Computed values

| Compound | System | Method | Remark | Infrared intensity per cell for polarization perpendicular to the surface [km/mol] |
|---|---|---|---|---|
| α-cristobalite SiO2(101) surface with 4.9 single silanol groups per nm² | band of the O-H stretch of OH bonded to Hf (the lower in wavenumber of 2 such; one mode per cell) at the reacting site after the step Hf-O-H* + Ti(OMe)4 → Hf-O-Ti(OMe)3* + MeOH (earlier: HfCl4 binds at O-H and loses Cl as HCl, then H2O replaces the grafted group's Cl with OH, releasing HCl (three times)), 1.6 nm² surface cell | rev-vdW-DF2 | not checked against measurements; the product may have lower forms | 3.0 |